Calculated properties

triclinic C20H24Mo2N2O8 in P-1, no. 2 / r2SCAN+rVV10 / field gradient Vzz (N) -8.56 ×10²¹ V/m² / field gradient's asymmetry (N) 0.27 / quadrupole coupling size (N) 4.23 MHz / highest NQR line (N) 3.46 MHz / field gradient Vzz (Mo) 6.27 ×10²¹ V/m² / field gradient's asymmetry (Mo) 0.33
monoclinic CrNbO6Sr2 in C2/m, no. 12 / r2SCAN+U / magnetic moment 0.00 μB/atom
monoclinic BNi8P2 in C2/m, no. 12 / r²SCAN / calculated band gap 0.00 eV
rhombohedral AlBLa2Pd6 in R-3m, no. 166 / r²SCAN / field gradient Vzz (La) 0.42 ×10²¹ V/m² / field gradient's asymmetry (La) 0.00 / quadrupole coupling size (La) 2.12 MHz / highest NQR line (La) 0.453 MHz / field gradient Vzz (Pd) 9.80 ×10²¹ V/m² / field gradient's asymmetry (Pd) 0.87
cubic AlFe2W in Fm-3m, no. 225 / r²SCAN / elastic constant (C11) 308 GPa / elastic constant (C12) 126 GPa / elastic constant (C44) 148 GPa
trigonal Cl6NaPbTl in P-31c, no. 163 / r2SCAN+rVV10 shifted to the HSE06 gap / onset of direct absorption at 1 per μm 3.15 eV / calculated onset above band gap 0.07 eV / onset of direct absorption at 10 per μm 3.16 eV / direct absorption at 589 nm 0.00 per μm / efficiency of an ideal solar cell 0.5 μm thick by direct absorption 2.2 %
Ag4In3Sn2 in C2/m / r²SCAN / volume 23.1 Å³/atom
SrZnNpO5 in C2/c / r²SCAN / volume 15.2 Å³/atom
orthorhombic As2AuY in Cmce, no. 64 / r²SCAN / mean Bader basin volume (Y) 15.1 Å³ / mean Bader basin volume (Au) 19.8 Å³ / mean Bader basin volume (As) 23.7 Å³
tetragonal Ca2GaSn2 in P4/mbm, no. 127 / r²SCAN / unscreened plasma energy of free electrons 4.27 eV / least unscreened plasma energy over polarisations 3.19 eV / lowest plasmon 11.98 eV / plasmonic quality −ε1/ε2 at 633 nm 0.01 / sunlight absorbed by an opaque piece 42 % / daylight through a 10 nm film 25 %
monoclinic Cl2H6N2Ni in C2/m, no. 12 / r2SCAN+U+rVV10 / elastic constant (C44) 18.2 GPa / elastic constant (C55) 14.3 GPa / elastic constant (C66) 18.3 GPa / elastic constant (C15) 3.7 GPa / elastic constant (C25) 4.9 GPa / elastic constant (C35) 2.6 GPa
BaSrAuSb in F-43m / r2SCAN+rVV10 / bulk modulus 39 GPa
ZrFe4Ga in F-43m / r²SCAN / states at the Fermi level per eV per atom of its element (Zr 4d) 0.73 / states at the Fermi level per eV per atom of its element (Fe 3d) 0.92 / states at the Fermi level per eV per atom of its element (Ga 4s) 0.024 / states at the Fermi level per eV per atom of its element (Ga 4p) 0.37
orthorhombic Au3ScZr2 in Cmmm, no. 65 / r²SCAN / net spin moment (with spin-orbit coupling) 1.26 μB per formula unit
monoclinic Ge4Ni3Pd in Pm, no. 6 / r²SCAN / permittivity at 633 nm (ε1) 1.5 / permittivity at 633 nm (ε2) 24
hexagonal Al3CuHf3Pd2 in P-62m, no. 189 / r²SCAN / interband ε2 (3 eV) 13 / interband ε2 (5 eV) 9.8
monoclinic Ag5Ga in C2/m, no. 12 / r²SCAN / elastic constant (C46) 1.6 GPa
PbPo in Fm-3m / r2SCAN+rVV10 / nearest neighbours (Pb–Po) 3.31 Å
orthorhombic IO2SbSr in Cmcm, no. 63 / r²SCAN / electrons per atom (filled shells, Sb 5s) 1.6 / band centre from the valence band top (filled shells, Sb 5s) -6.53 eV / electrons per atom (filled shells, Sb 5p) 1.6 / band centre from the valence band top (filled shells, Sb 5p) -3.77 eV / electrons per atom (filled shells, O 2p) 5.1 / band centre from the valence band top (filled shells, O 2p) -3.29 eV
LiTlCdTe2 in C2/m / r2SCAN+rVV10 shifted to the HSE06 gap / refractive index at long wavelengths 2.87 / electronic permittivity 8.23 / refractive index at 589 nm 3.43 / birefringence at long wavelengths 0.235 / birefringence at 589 nm 0.514 / onset of direct absorption at 1 per μm 2.14 eV
orthorhombic Au2Mg in Cmcm, no. 63 / r²SCAN / plasma frequency 6.95 eV / rms Fermi velocity 11.3 ×10⁵ m/s / resistivity times mean free path 12.0 ×10⁻¹⁶ Ω m² / lowest plasma frequency 6.53 eV / highest plasma frequency 7.34 eV / resistivity times mean free path along best axis 11.1 ×10⁻¹⁶ Ω m²
tetragonal BiIn2Mg3 in P4/mmm, no. 123 / r²SCAN / plasma frequency 8.11 eV / rms Fermi velocity 12.5 ×10⁵ m/s / resistivity times mean free path 9.89 ×10⁻¹⁶ Ω m² / lowest plasma frequency 6.65 eV / highest plasma frequency 8.75 eV / resistivity times mean free path along best axis 8.93 ×10⁻¹⁶ Ω m²
orthorhombic C4H6ClLiN2 in Pca21, no. 29 / r2SCAN+rVV10 / electron mass (along c) 2.7 m_e / electron mass (along a) 4.5 m_e / electron mass (along b) 15 m_e
monoclinic Li5O5Ta in C2/c, no. 15 / GW (G0W0@r2SCAN) / calculated band gap 6.39 eV
tetragonal CuTi2V in P4/mmm, no. 123 / r²SCAN / mean interband ε2 from 800 to 2500 nm 35
monoclinic La4S2SbSn in P2/m, no. 10 / r2SCAN+rVV10 / field gradient Vzz (Sb) 2.65 ×10²¹ V/m² / field gradient's asymmetry (Sb) 0.43 / quadrupole coupling size (Sb) 34.8 MHz / highest NQR line (Sb) 10.1 MHz
orthorhombic Cu3GaZn2 in Cmmm, no. 65 / r²SCAN / bulk modulus 133 GPa
tetragonal AlIrRhTa in I-4m2, no. 119 / r²SCAN / elastic constant (C11) 338 GPa / elastic constant (C12) 231 GPa / elastic constant (C13) 192 GPa / elastic constant (C33) 411 GPa / elastic constant (C44) 95.5 GPa / elastic constant (C66) 193 GPa
orthorhombic BaCN2 in Pnma, no. 62 / r²SCAN / electron mass (along b) 0.58 m_e / electron mass (along c) 0.63 m_e / electron mass (along a) 1.1 m_e
CsCl-type NiTi / r²SCAN / mean Bader basin volume (Ti) 10.1 Å³ / mean Bader basin volume (Ni) 16.6 Å³
orthorhombic Br5Ca2Li in Cmcm, no. 63 / r2SCAN+rVV10 / electron effective mass 1.40 m_e
hexagonal Au2RhZn3Zr3 in P-62m, no. 189 / r²SCAN / field gradient Vzz (Zr) -1.08 ×10²¹ V/m² / field gradient's asymmetry (Zr) 0.47 / quadrupole coupling size (Zr) 4.60 MHz / highest NQR line (Zr) 1.33 MHz / field gradient Vzz (Rh) 9.41 ×10²¹ V/m² / field gradient's asymmetry (Rh) 0.00